First-principles data

| crystal | symmetry | theory | result |
|---|---|---|---|
| Co2S3 | R-3 | DFT (r2SCAN) | Co 3d contribution to N(EF) in states per eV per Co atom 0.41; S 3p contribution to N(EF) in states per eV per S atom 0.34 |
| Zn2Ni5La2 | R-3m | DFT (r2SCAN) | La 5d contribution to N(EF) in states per eV per La atom 0.50; La 4f contribution to N(EF) in states per eV per La atom 0.064; Ni 3d contribution to N(EF) in states per eV per Ni atom 0.44; Zn 3d contribution to N(EF) in states per eV per Zn atom 0.014 |
| La4TeS3 | P63/mmc | r2SCAN+rVV10 | La 5d contribution to N(EF) in states per eV per La atom 0.51; La 4f contribution to N(EF) in states per eV per La atom 0.11; Te 5s contribution to N(EF) in states per eV per Te atom 0.002; Te 5p contribution to N(EF) in states per eV per Te atom 0.037; S 3p contribution to N(EF) in states per eV per S atom 0.038 |
| In6IrSb2 | P-62m | r2SCAN+rVV10 | Ir 5d contribution to N(EF) in states per eV per Ir atom 0.43; In 5s contribution to N(EF) in states per eV per In atom 0.13; In 5p contribution to N(EF) in states per eV per In atom 0.18; Sb 5s contribution to N(EF) in states per eV per Sb atom 0.069; Sb 5p contribution to N(EF) in states per eV per Sb atom 0.24 |